crystal; symmetry; functional; D(E) averaged from about 0.2 eV below to about 0.2 eV above E_F [states/eV per atom]
Mo2GeN; P63/mmc; r2SCAN meta-GGA; 1.063